First-principles data

compound & space group & functional & remark & volume [A^3/atom] \\
\hline
YZr$_5$N$_6$ (yttrium zirconium nitride) & C2/m, monoclinic & PBEsol & - & 12 \\
CaLa$_2$Te$_3$ (calcium lanthanum telluride) & P$\bar{3}$m1, trigonal & r²SCAN+SOC & - & 34 \\
Ag$_2$In$_2$Sn intermetallic & P4/mbm, tetragonal & PET-MAD-S 1.6 (machine-learned potential) & doubtful: it relaxed to a cell whose proportions differ from the given one's by over 8% & 22 \\
TiNb$_4$ intermetallic & I4/m, tetragonal & HSE03 & - & 18 \\